Compound, Symmetry, Method, Remark, Result, experiment
CsRbCl2, P4/mmm, PBE+D3(BJ), -, mean clamped-ion dielectric constant 2.419; long-wavelength index of refraction (isotropic average) 1.555; Δn (ne − no) -0.001, -
MgZn4S4O, Imm2, r2SCAN, -, mean clamped-ion dielectric constant 5.025; long-wavelength index of refraction (isotropic average) 2.242, -
rock-salt SrSe, Fm-3m, PBE, -, mean clamped-ion dielectric constant 5.185; long-wavelength index of refraction (isotropic average) 2.277; Δn (ne − no) 0.000, "electronic permittivity = 4.9 (rock-salt), refractive index = 2.252 (at 540 nm)"
LuScTi₂O₇, "C2, No. 5", PBEsol, -, mean clamped-ion dielectric constant 4.513; long-wavelength index of refraction (isotropic average) 2.124, -
cubic SrTiO₃, -, PBEsol, -, mean clamped-ion dielectric constant 6.357; long-wavelength index of refraction (isotropic average) 2.521; Δn (ne − no) 0.000, "electronic permittivity = 5.2 (perovskite), refractive index = 2.38 (cubic perovskite, at 633 nm, 298 K); SrTiO3 (phase not stated): size of the birefringence = 0.0024 (single crystal, fully 18O-substituted, approximate low-temperature maximum, under 1.40 kV/cm along [110], rotating analyzer)"
CdZnSn2O6, R3, PBE, doubtful, mean clamped-ion dielectric constant 5.019; long-wavelength index of refraction (isotropic average) 2.240, -
InGa2AlO6, R3, PBEsol, -, mean clamped-ion dielectric constant 4.247; long-wavelength index of refraction (isotropic average) 2.061; Δn (ne − no) -0.054, -
Cs₂PtF₆, "Fm3̄m, No. 225", r2SCAN, -, mean clamped-ion dielectric constant 2.235; long-wavelength index of refraction (isotropic average) 1.495; Δn (ne − no) 0.000, "Cs2PtF6 (P-3m1): refractive index = 1.542 (single crystal, least principal value)"
GaInS3, R-3, r2SCAN, -, mean clamped-ion dielectric constant 8.492; long-wavelength index of refraction (isotropic average) 2.914, -
LiC, "Immm, No. 71", r²SCAN+D3(BJ), -, mean clamped-ion dielectric constant 3.138; long-wavelength index of refraction (isotropic average) 1.772, -
CsRbCu₂O₄, "Amm2, No. 38", PBEsol, doubtful, mean clamped-ion dielectric constant 3.986; long-wavelength index of refraction (isotropic average) 1.996, -
Cu₃TaSe₄, "P4̄3m, No. 215", PBEsol, -, mean clamped-ion dielectric constant 7.426; long-wavelength index of refraction (isotropic average) 2.725; Δn (ne − no) 0.000, -
RbKS3, Cmc21, PBEsol, -, mean clamped-ion dielectric constant 4.212; long-wavelength index of refraction (isotropic average) 2.052, -
Sc2In2AlN5, R3m, PBEsol, -, mean clamped-ion dielectric constant 9.254; long-wavelength index of refraction (isotropic average) 3.042, -
K₂MgZnF₆, "Fm3̄m, No. 225", PBE, -, mean clamped-ion dielectric constant 2.168; long-wavelength index of refraction (isotropic average) 1.473; Δn (ne − no) 0.000, -
rhombohedral K2Sn2O3, R-3m, PBEsol, doubtful, mean clamped-ion dielectric constant 5.454; long-wavelength index of refraction (isotropic average) 2.335, -
Na₃SbS₄, "I4̄3m, No. 217", r2SCAN, -, mean clamped-ion dielectric constant 4.367; long-wavelength index of refraction (isotropic average) 2.090; Δn (ne − no) 0.000, -
NaLiN₂O₆, "R3̄, No. 148", PBE, -, mean clamped-ion dielectric constant 2.401; long-wavelength index of refraction (isotropic average) 1.549; Δn (ne − no) -0.253, -
ScAl₂BiO₆, "R3, No. 146", PBEsol, -, mean clamped-ion dielectric constant 5.340; long-wavelength index of refraction (isotropic average) 2.311; Δn (ne − no) -0.016, -
ilmenite-type MgSnO3, R-3, PBE, -, mean clamped-ion dielectric constant 3.893; long-wavelength index of refraction (isotropic average) 1.973; Δn (ne − no) -0.097, -
Sr₄TeSe₃, "Pm3̄m, No. 221", PBEsol, -, mean clamped-ion dielectric constant 5.646; long-wavelength index of refraction (isotropic average) 2.376; Δn (ne − no) 0.000, -
NaSbO₂, "C2/c, No. 15", PBE, -, mean clamped-ion dielectric constant 4.339; long-wavelength index of refraction (isotropic average) 2.083, -
CdZnSnGeO6, R3, PBE, -, mean clamped-ion dielectric constant 4.843; long-wavelength index of refraction (isotropic average) 2.201, -
CsRbAgSbCl₆, "F4̄3m, No. 216", PBEsol, -, mean clamped-ion dielectric constant 4.794; long-wavelength index of refraction (isotropic average) 2.189; Δn (ne − no) 0.000, -
Li₄H₈O₄BrCl₃, "Pm, No. 6", PBEsol, -, mean clamped-ion dielectric constant 2.835; long-wavelength index of refraction (isotropic average) 1.684, -
ScGaN₂, "R3̄m, No. 166", PBE, -, mean clamped-ion dielectric constant 9.075; long-wavelength index of refraction (isotropic average) 3.012, -
Ba₂BiNbO₆, "I4/m, No. 87", PBEsol, -, mean clamped-ion dielectric constant 6.048; long-wavelength index of refraction (isotropic average) 2.459; Δn (ne − no) 0.008, -
In₂AlGaO₆, "R3, No. 146", PBE, -, mean clamped-ion dielectric constant 4.509; long-wavelength index of refraction (isotropic average) 2.123, -
Zn2CdS3, Cmc21, PBE, -, mean clamped-ion dielectric constant 5.951; long-wavelength index of refraction (isotropic average) 2.439, -
CsKSnCl₆, "F4̄3m, No. 216", PBEsol, -, mean clamped-ion dielectric constant 2.970; long-wavelength index of refraction (isotropic average) 1.723; Δn (ne − no) 0.000, -
InGaAl₂O₆, "R3, No. 146", PBE, -, mean clamped-ion dielectric constant 4.021, -
Ge₅SiN₈, "F4̄3m, No. 216", revPBE+D3(BJ), -, mean clamped-ion dielectric constant 6.436, -